Calculated properties

PBEsol on rescaled r2SCAN geometries gives a free-standing 0.59 nm diameter [2-1-10] nanowire of NbSi2 (P6222) (9 atoms per repeat, as Nb3Si6) (remark: not checked against measurements; partly reconstructed from the ideal cut) an E − E$_{bulk}$ per atom at 0 K of 1.419 eV atom⁻¹ and a (E − E$_{bulk}$)/A at 0 K (A the nominal surface area) of 2.31 J m⁻².